Within r²SCAN, V$_2$Cr$_4$Ga$_3$C$_3$ (C2/c, monoclinic) is found to have a states at the Fermi level of 0.51 per eV per atom.
V$_4$GaSnN$_2$ (P$\bar{6}$m2, hexagonal) was studied in r²SCAN, where its states at the Fermi level equals 0.51 per eV per atom.
Mn$_2$Rh$_5$GeB$_2$ (P4/mbm, tetragonal) was studied in r²SCAN, where its states at the Fermi level equals 0.19 per eV per atom.
Ge4 Rh1 Sn1 Y4 (C2/m) was studied in r²SCAN, where its states at the Fermi level equals 0.38 per eV per atom.
Within r²SCAN, W2MoAl (Ama2) is found to have a states at the Fermi level of 0.43 per eV per atom.
Within r²SCAN, MnCoAl$_2$ (I4/mmm, tetragonal) is found to have a states at the Fermi level of 0.40 per eV per atom.
Within r²SCAN, TaCoNi$_{14}$ (Amm2, orthorhombic) is found to have a states at the Fermi level of 1.16 per eV per atom.
CaCoO3 (C2/c) was studied in r2SCAN+U, where its states at the Fermi level equals 0.12 per eV per atom.
Ca$_8$IrPd$_2$ (Cm, monoclinic) was studied in r²SCAN, where its states at the Fermi level equals 0.53 per eV per atom.
YZrAs (I4/mmm) was studied in r²SCAN, where its states at the Fermi level equals 0.80 per eV per atom.
Within r²SCAN, Pd$_{14}$PtTe (Amm2, orthorhombic) is found to have a states at the Fermi level of 1.32 per eV per atom.
Within r²SCAN, Y10PdAl3 (P63/mmc) is found to have a states at the Fermi level of 0.77 per eV per atom.
Within r²SCAN, NiAgZn$_6$ (P4/mmm, tetragonal) is found to have a states at the Fermi level of 0.24 per eV per atom.
Within r2SCAN+rVV10, Sr3InO (C2/m) is found to have a states at the Fermi level of 0.44 per eV per atom.
Within r²SCAN, Cu2ScSe3 (C2/m) is found to have a states at the Fermi level of 0.50 per eV per atom.
Tc2Cl8F (C2/m) was studied in r2SCAN+rVV10, where its states at the Fermi level equals 0.63 per eV per atom.
Sr$_2$NiIr$_3$As$_4$ (P$\bar{4}$m2, tetragonal) was studied in r²SCAN, where its states at the Fermi level equals 0.53 per eV per atom.
HfZr2IrCu2Al3 (Amm2) was studied in r²SCAN, where its states at the Fermi level equals 0.70 per eV per atom.
Within r²SCAN, FeCo$_2$Zn (P4/mmm, tetragonal) is found to have a states at the Fermi level of 0.40 per eV per atom.
Within r²SCAN, La3ZnSn (C2/m) is found to have a states at the Fermi level of 0.74 per eV per atom.
Within r²SCAN, SrMgSn6 (Amm2) is found to have a states at the Fermi level of 0.42 per eV per atom.
CrPd$_{12}$Cu$_6$ (R$\bar{3}$, rhombohedral) was studied in r²SCAN, where its states at the Fermi level equals 1.03 per eV per atom.
Within r²SCAN, Fe$_3$AuAl$_4$ (P4/mmm, tetragonal) is found to have a states at the Fermi level of 0.61 per eV per atom.
Within r²SCAN, Fe$_2$Pd$_6$Cu (Fmmm, orthorhombic) is found to have a states at the Fermi level of 0.55 per eV per atom.